When aqueous H2PO4⁻ scission of the Si-O bond of Si(OH)2-O within the cyclic cluster Si(OH)2O(SiH2O)4, a SiO2 model (3 additional explicit water molecules, 1 M etchant, associative mechanism) is calculated with ωB97M-V/C-PCM//B3LYP-D4 (remark: this method missed its lab check), the ΔG‡ at 25 °C (maximum rise in G from the reactants or any prior minimum) is 47.1 kJ mol⁻¹ and the per-bond log10 TST rate (rate in s⁻¹) for 1 M etchant at T = 25 °C is 4.5.
When an O atom (in C5H7O2; bonded to C, and to Al of the surface; one of 2 alike) of the adsorbed product of the step Cu(acac)2 → Cu(acac)* + acac* on bare Al(111) (coverage 0.91 per nm²) is calculated with PBEsol ΔSCF on r²SCAN+rVV10 geometries (remark: its lab check passed, but had no case like this; the product may have lower forms), the O 1s core-level binding energy (CLBE, Fermi-level reference, aligned to one measured peak) is 531.83 eV.
When the reaction Ba(C2H5)* + F* + C2H6(g) → Ba(C2H5)2* + HF(g) at a top Ba atom (originally bonded to 7 F) on (111) BaF2 (1.48 nm² supercell) is calculated with RPBE//r²SCAN+rVV10 (remark: not checked against measurements), the ligand uptake energy (negative = exothermic) is 3.51 eV.
When an O atom (bonded to 2 In and 2 Zn at 1.90 to 2.20 Å) in amorphous In-Ga-Zn oxide (In:Ga:Zn = 1:1:2) (defect-free, quenched sample 7) is calculated with r²SCAN with semicore states (remark: such values missed their lab check; a learned potential made the glass), the ¹⁷O QCC (C_Q) is -1.81 MHz.
We ran r²SCAN+rVV10 on an O atom (in a molecule with no bond to the surface; bonded to H and C; accepting 2 H bonds from O, donating an H bond to O) of intact adsorbed tBuOH on amorphous SiO2 with 4.1 OH per nm² (coverage 0.69 per nm²) (remark: one small patch, and a learned potential made the glass; the surface is metastable, as it has a lower form) and found that its bond length d(O-H) is 0.97 Å, its bond length d(O-C) is 1.48 Å, its smallest hydrogen–acceptor separation in hydrogen bonds donated to this atom by oxygen is 1.70 Å, its H···O hydrogen-bond length (as donor) is 2.27 Å and its height z (z = 0 at the top heavy atom of the adsorbate-free surface) is -0.7 Å.
We ran ωB97X-D3(BJ) on the product complex of the gas-phase protolysis Cu(hfac)(vtms) + HI → Cu(vtms)I + Hhfac (singlet; Hhfac: hexafluoroacetylacetone (enol), hfac: hexafluoroacetylacetonate, vtms: vinyltrimethylsilane, SiC5H12) and found that its distance between the H and O atoms that become bonded in the reaction is 0.99 Å and its H-O Mayer bond order (bond formed by the reaction) is 0.88.
When a pair made of a P substitutional on C and a Si vacancy defect (P_C–Vac_Si) in 4H-carborundum (4H polytype, charge -3, on the Si site with 4 C at 1.88 to 1.89 Å and the C site with 4 Si at 1.89 Å, atom: Si with 3 C at 1.88 to 1.91 Å and 1 P at 2.18 Å, 2.2 Å from the defect) is calculated with HSE06 ΔSCF on r²SCAN geometries (remark: such values missed their lab check; the frozen core may make Si's shifts 10 to 20% too large), the Si 2p core-level shift relative to the same site in the perfect crystal is -1.37 eV and the Si 2p BE shift referenced to the mean over Si sites in the pristine host is -1.35 eV.
When C adatom on Al/Ru-terminated RuAl(110) is calculated with r²SCAN+rVV10//rev-vdW-DF2 (remark: the same calculation in rev-vdW-DF2 missed its lab check; the slab's lower magnetic state isn't used), the formation energy relative to CH4(g) and H2(g) is 1.28 eV.
When perovskite-type BaTiO3 in which yttrium replaces 1 of the barium atoms and aluminum replaces 1 of the titanium atoms in 8 formula units (Cm (No. 8), single SQS cell at zero stress, a ≤ b ≤ c in the pseudocubic setting) is calculated with PBEsol on r²SCAN+rVV10 geometries (remark: not checked against measurements), the average Born effective charge of Ti along the a axis is 6.53 e, the average Ti Born charge Z* parallel to b is 6.53 e, the site-averaged BEC of Ti along c is 5.84 e, the average Born effective charge of Al along the a axis is 3.94 e, the average Al Born charge Z* parallel to b is 3.94 e and the site-averaged BEC of Al along c is 4.01 e.
We ran RPBE on r²SCAN geometries on Sn impurity in divanadium nitride (P-31m, No. 162) (Δμi ≤ 0 and vacancy E_f ≥ 0 as the only bounds on the rich limits, no limits from other compounds) (remark: the same calculation in r2SCAN missed its lab check; this route is in doubt) and found that its equilibrium Ea for V-vacancy-assisted diffusion from the ground-state site, V-rich is 4.60 eV and its equilibrium activation energy Q for diffusion via V vacancies in the N-rich limit, measured from its lowest-energy site is 3.33 eV.
When 2H-MoS2 (P63/mmc) with Re on 4.17% of the Mo sites (7.7×10²⁰ cm⁻³) (bulk layered crystal, periodic array of neutral dopants, at the undoped r2SCAN+rVV10 lattice) is calculated with r²SCAN on r²SCAN+rVV10 geometries (remark: not checked against measurements), the Δ_SOC(EF − EC) for the undoped host with rigid bands at the same electron concentration n is 0.000 eV.
We ran HSE06 on a pair made of a Ga substitutional on In and a N substitutional on O (Ga_In–N_O) in cubic indium sesquioxide (lowest-energy configuration for each charge state) (remark: not checked against measurements) and found that its formation energy change ΔE_form at the VBM for defect charge -1 and a -1.5% hydrostatic change in cell volume is -81 meV, its formation energy change ΔE_form at the VBM for defect charge -1 and a +1.5% hydrostatic change in cell volume is 73 meV, its strain-induced change in formation energy of the defect in charge state -1 with the Fermi level at the valence band maximum, most favourable orientation, (001) biaxial strain of -2% is -154 meV, its strain-induced change in formation energy of the defect in charge state -1 with the Fermi level at the valence band maximum, most favourable orientation, (001) biaxial strain of +2% is 64 meV, its formation enthalpy change of the defect in charge state -1 with uniaxial loading along [110] to -1% strain, preferred orientation, Fermi energy at the valence-band edge is -35 meV and its formation enthalpy change of the defect in charge state -1 with uniaxial loading along [110] to +1% strain, preferred orientation, Fermi energy at the valence-band edge is 2 meV.
We ran HSE06 on a pair made of a Sc substitutional on Mg and a Mg vacancy defect (Sc_Mg–Vac_Mg) in magnesia (lowest-energy configuration for each charge state) (remark: not checked against measurements) and found that its formation energy change ΔE_form at the VBM for defect charge -1 and a -1.5% hydrostatic change in cell volume is 86 meV, its formation energy change ΔE_form at the VBM for defect charge -1 and a +1.5% hydrostatic change in cell volume is -87 meV, its strain-induced change in formation energy of the defect in charge state -1 with the Fermi level at the valence band maximum, most favourable orientation, (001) biaxial strain of -2% is 70 meV, its strain-induced change in formation energy of the defect in charge state -1 with the Fermi level at the valence band maximum, most favourable orientation, (001) biaxial strain of +2% is -207 meV, its formation enthalpy change of the defect in charge state -1 with uniaxial loading along [110] to -1% strain, preferred orientation, Fermi energy at the valence-band edge is -9 meV and its formation enthalpy change of the defect in charge state -1 with uniaxial loading along [110] to +1% strain, preferred orientation, Fermi energy at the valence-band edge is -88 meV.
When interstitial Si in GaAl3P4 (P-43m) (an ordered alloy) is calculated with r²SCAN (remark: the spin is unsure; a lower state may be missing), the number of unpaired electrons in the +2 charge state is 0.0, the number of unpaired electrons in the 0 charge state is 0.0, the number of unpaired electrons in the -1 charge state is 1 and the Si local moment for q = -1 (PAW sphere) is 0.01 μB.
We ran harmonic transition-state theory on r²SCAN+rVV10//rev-vdW-DF2 on bond scission Si2H6* → SiH3SiH2* + H* on Ru/Si-terminated CsCl-structure RuSi(110) bearing 3.1 coadsorbed PF3 per nm² (supercell area of 0.97 nm²) (remark: the same calculation in rev-vdW-DF2 missed its lab check on clean surfaces' barriers; an adsorbate has partly split) and found that its log10(k_rev/s⁻¹) at 300 °C, per site at unit coverages is 4.1.
We ran r²SCAN+rVV10 + SOC on freestanding 2H-WSe2 (monolayer, 4% biaxial tensile strain) with one adsorbed Ti atom (remark: such values missed their lab check) and found that its (2+/+) CTL above the VBM is -0.36 eV, its (2+/+) CTL below the CBM is 1.32 eV and its position of the +2/+1 defect transition level relative to E_vac is -5.62 eV.